one Ru interstitial in porous carbon-doped oxide (SiCOH) with a methyl-to-Si ratio of 2/3 (charge state q = +2, electron chemical potential at midgap, average over the cells' most stable sites) was studied in DD-PBE0 on r2SCAN geometries (remark: not checked against measurements; the glass is a bond-switching model), where its solution energy relative to a free Ru atom equals -0.14 eV.